compound & symmetry & system & method & remark & result \\
\hline
h-BN & - & C_B-C_N complex & r2SCAN & - & binding energy of the complex (> 0 is attractive) for (C_B-C_N)^• from C_B^• + C_N^× 1.10 eV; binding energy of the complex (> 0 is attractive) for (C_B-C_N)^× from C_B^• + C_N′ 2.85 eV; binding energy of the complex (> 0 is attractive) for (C_B-C_N)′ from C_B^× + C_N′ 1.19 eV \\
Eu2AuGe3(111) & Fmmm, no. 69 & terminated by 2 Ge over 2 Eu & r2SCAN & - & vacuum work function 3.82 eV \\
monoclinic AlNbO4 & C2/m, no. 12 & Al_Nb defect & HSE06 & - & trap level Et − Ev (+/-) 1.85 eV; trap depth Ec − Et (+/-) 3.26 eV; trap level Et − Ev (-/2-) 2.67 eV; trap depth Ec − Et (-/2-) 2.44 eV \\
La3AgZn2(100) & P4/mmm, no. 123 & terminated by 3 La over AgZn2 & r2SCAN & - & vacuum work function 2.96 eV \\
Ti6C3N2 & C2/m & (001) surface, ending in 2 N over 3 Ti and, on the other side, ending in 3 Ti over 3 C & r2SCAN & - & mean specific surface energy 3.24 J/m²; mean direction-averaged surface stress (tensile positive) -1.8 N/m \\
WMoSe4 & P-6m2, no. 187 & Re_Mo defect & r2SCAN+rVV10 with HSE06 band edges & - & trap level Et − Ev (+/0) 0.91 eV; trap depth Ec − Et (+/0) 0.51 eV \\
NbVP & Pnma, no. 62 & isolated Mn solute atom & r2SCAN & it replaces V & solution energy at the solubility limit 0.13 eV; solute misfit volume -0.6 Å³ per solute atom; μ_solute 2.7 μ_B \\
α-PbO & P4/nmm & interstitial Pb & r2SCAN+rVV10 with HSE06 band edges & further charges may be stable & ZPL energy for hole capture by the 0 charge state 1.34 eV; dFC (hole capture, initial charge state 0) 0.46 eV; average phonon energy ⟨ħω⟩ for hole trapping at a defect of charge 0 31 meV; ΔEb (classical, nonradiative hole capture, q = 0) 0.42 eV; peak emission energy Eem for hole capture at charge 0 (if radiative) 0.88 eV; FWHM at room temperature of the luminescence from hole capture by a centre of charge 0 0.39 eV \\
Cs3IO5 & Cmcm, no. 63 & self-trapped hole polaron & r2SCAN & - & polaron self-trapping energy 0.91 eV; energy level above the valence band maximum 2.25 eV; lattice deformation energy 1.34 eV \\
La(CN2)Cl & P21/m, no. 11 & La_i defect & DD-RSH-CAM & - & trap level Et − Ev (3+/2+) 3.50 eV; trap depth Ec − Et (3+/2+) 2.06 eV \\
monoclinic ZrO2 & P21/c & C on O's site next to Ca on Zr's site & HSE06 & the host may rearrange around C_O–Ca_Zr(+1) & trap level Et − Ev (+/-) 3.45 eV; trap depth Ec − Et (+/-) 1.76 eV \\
half-Heusler DyPtSb & - & Sn_Sb defect & r2SCAN with HSE06 band edges & 4f levels left out & trap level Et − Ev (0/-) 0.01 eV; trap depth Ec − Et (0/-) 0.76 eV \\
Rb2Mg5As4 & Cmcm, no. 63 & As_i defect & r2SCAN+rVV10 with HSE06 band edges & - & emission FWHM at room temperature for electron capture in charge state 0 0.33 eV \\
CaAgSbTe3 & P21/m & Sb vacancy & HSE06 & further charges may be stable & trap level Et − Ev (+/3-) 0.15 eV; trap depth Ec − Et (+/3-) 1.07 eV \\
NiTi2S4(100) & C2/m, no. 12 & terminated by Ni over 2 S and, on the other side, terminated by 2 S over Ti & r2SCAN & - & mean specific surface energy 0.58 J/m²; mean direction-averaged surface stress (tensile positive) -0.6 N/m \\
Ni5P2 & P63cm & (10-11) surface, ending in Ni over NiP and Ni2P & r2SCAN & - & vacuum work function 4.89 eV \\